r²SCAN gives Cs$_2$MgICl$_3$ in Immm, No. 71 (remark: doubtful: the cell and its end members may not have kept one structure) an enthalpy of mixing ΔH$_{mix}$ from the I4/mmm end members Cs$_2$MgCl$_4$ and Cs$_2$MgI$_4$ of 67.04 meV atom⁻¹.